Simulation summary

Crystal  Case  Theory  Local moment μ_C (within atomic spheres, t = 35.49 fs) [Bohr magnetons]  Local moment μ_C (within atomic spheres, t = 47.46 fs) [Bohr magnetons]  Local moment μ_C (within atomic spheres, t = 60.97 fs) [Bohr magnetons]  Local moment μ_C (within atomic spheres, t = 77.66 fs) [Bohr magnetons]
4H-SiC(0001) with one H on each top Si atom  recoil ejection of C from the surface, kick 25° from the outward normal at a random open azimuth to the C atom, which has 4 C-Si bonds to the surface and lies 2.10 Å below the highest atom, 0.98 nm² cell at 0 K, one trajectory after a recoil of 19.69 eV  r2SCAN molecular dynamics  0.98  1.06  1.07  1.05